First-principles data

| Formula | Space group | Case | Functional | Remark | Only stable charge [e] |
|---|---|---|---|---|---|
| In₃AlAs₄ | P4̄3m, cubic | substitutional vanadium on the Al site, ordered alloy | HSE06 hybrid DFT | this method missed its lab check | 0.00 |
| GaAlSb₂ | P4̄m2, tetragonal | Pt at an interstitial site, ordered alloy | DD-RSH-CAM | a lower state may be missing; a further charge may be stable; this method missed its lab check | 0.00 |
| Mg₃CdTe₄ | P4̄3m, cubic | substitutional Co on the Mg site, ordered alloy | DD-RSH-CAM | this method missed its lab check | 0.00 |
| luzonite Ga3AlAs4 | P-43m | N on As's site, an ordered alloy | r2SCAN with HSE06 band edges | - | 0.00 |